Computed values

Ca2TaMoO6 [P21/m, No. 11] by r2SCAN meta-GGA -> V/N 12 Å³ per atom